Simulation summary

Calculations on the reaction HBr(g) → HBr(surface, split or whole) on otherwise bare amorphous InGaZnO₄ slab carrying 1.7 adsorbed HBr per nm² (1.16 nm² cell) with RPBE//r2SCAN+rVV10 (remark: not checked against measurements; a rebuilt layer, which a real surface needn't reach; one patch of a glass that a learned potential made) yield a cumulative average reaction energy up to this coverage, starting from zero of -1.84 eV and an incremental reaction energy, averaged from 0.9 per nm² up to this coverage of -1.68 eV.
Calculations on the reaction HF(g) → HF(surface, split or whole) on restructured clean m-HfO₂(001) after adsorption of 5.7 HF molecules per nm² (1.05 nm² cell) with r2SCAN+rVV10 (remark: not checked against measurements; a rebuilt layer, which a real surface needn't reach) yield a cumulative average reaction energy up to this coverage, starting from zero of -2.27 eV and an incremental reaction energy, averaged from 2.8 per nm² up to this coverage of -1.98 eV.
With HSE06//r2SCAN+rVV10, we obtain for the reaction O(surface) + 2 HCl(g) → 2 Cl(surface) + H2O(g) on anatase TiO₂(101) following replacement of oxygen by chlorine on the bare surface, 0.9 O/nm² removed and 2 Cl added per O (1.16 nm² cell) (remark: not checked against measurements) a cumulative average reaction energy up to this coverage, starting from zero of -0.71 eV.
With r2SCAN+rVV10, we obtain for the reaction 1/2 Cl2(g) → Cl(surface) on Mo(110), with half a layer of O in threefold hollows (2×1), after adsorbing 7.2 Cl per nm² (1.12 nm² cell) (remark: this method missed its lab check; a rebuilt layer, which a real surface needn't reach) a cumulative average reaction energy up to this coverage, starting from zero of -2.17 eV and an incremental reaction energy, averaged from 3.6 per nm² up to this coverage of -1.67 eV.
With HSE06//r2SCAN+rVV10, we obtain for the reaction O(surface) + F2(g) → 2 F(surface) + 1/2 O2(g) on rearranged form of fluorinated β-Ga2O3(010), with terminal F and bridging F, after replacing 2.9 O per nm² by 2 F each (1.37 nm² cell) (remark: not checked against measurements; a rebuilt layer, which a real surface needn't reach) a cumulative average reaction energy up to this coverage, starting from zero of -4.04 eV.
With RPBE//r2SCAN+rVV10, we obtain for the reaction H2O(g) → O(surface) + H2(g) on initially bare W(110), after adsorbing 14.2 O per nm² (0.85 nm² cell) (remark: r2SCAN+rVV10 missed its lab check) a cumulative average reaction energy up to this coverage, starting from zero of -1.18 eV.
With RPBE//r2SCAN+rVV10, we obtain for the reaction NH2(surface) + HF(g) → F(surface) + NH3(g) on GaN(0001) surface with 3/4 ML NH₂ and 1/4 ML NH₃ atop Ga, after substitution of F for 5.7 NH₂ per nm² (1.05 nm² cell) (remark: not checked against measurements; the polar slab has an unscreened field) a cumulative average reaction energy up to this coverage, starting from zero of -1.25 eV and an incremental reaction energy, averaged from 2.9 per nm² up to this coverage of -1.11 eV.
With RPBE//r2SCAN+rVV10, we obtain for the reaction N(g) → N(surface) on initially clean RuAl(110) after adsorption of 4.0 N atoms per nm² (1.00 nm² cell) (remark: r2SCAN+rVV10 missed its lab check; r2SCAN+rVV10's magnetism here may be an artefact) a cumulative average reaction energy up to this coverage, starting from zero of -5.40 eV.
Calculations on the reaction H(g) → H(surface) on initially bare CoSi2(111), ending in a Si-Co-Si trilayer, after adsorbing 3.6 H per nm² (1.10 nm² cell) with rev-vdW-DF2//r2SCAN+rVV10 (remark: not checked against measurements) yield a cumulative average reaction energy up to this coverage, starting from zero of -2.92 eV.
Calculations on the reaction O(g) → O(surface) on Cl-terminated Si₀.₅Ge₀.₅(100)-(2×1) (one Cl per dimer atom) after adsorption of 13.1 O atoms/nm² (1.23 nm² cell) with RPBE//r2SCAN+rVV10 (remark: r2SCAN+rVV10 missed its lab check on metals; a rebuilt layer, which a real surface needn't reach; one random arrangement of the alloy) yield a cumulative average reaction energy up to this coverage, starting from zero of -6.21 eV.
With RPBE//r2SCAN+rVV10, we obtain for the reaction O(g) → O(surface) on initially unpassivated ruthenium (10-10) surface with oxygen adsorbed to an areal density of 6.5 atoms/nm² (0.92 nm² cell) (remark: r2SCAN+rVV10 missed its lab check; r2SCAN+rVV10's magnetism here may be an artefact) a cumulative average reaction energy up to this coverage, starting from zero of -5.20 eV.
Calculations on the reaction H(g) → H(surface) on initially unpassivated aluminum (110) surface with hydrogen adsorbed to an areal density of 6.7 atoms/nm² (0.90 nm² cell) with RPBE//r2SCAN+rVV10 (remark: r2SCAN+rVV10 missed its lab check; a rebuilt layer, which a real surface needn't reach) yield a cumulative average reaction energy up to this coverage, starting from zero of -2.19 eV.